First-principles data

* TaTlRb2Se4 (I-42m, tetragonal): r2SCAN meta-GGA (remark: doubtful) hole effective mass (harmonic mean over directions) 1.029 m0